Calculated properties

HSE run on amorphous ZrO2/amorphous SiO2 heterostructure, Zr atom (bonded to 6 O at 1.94 to 2.55 Å; 2.8 Å from the defect's centre; 1.8 Å into the amorphous ZrO2 from the interface) at interstitial H (charge +1; 0.9 Å into the amorphous ZrO2 from the interface) in a stack (remark: one small model of the interface; includes a wider rearrangement of the stack) finished: ground-state intrinsic atomic orbital charge q_IAO of Zr = 1.63 e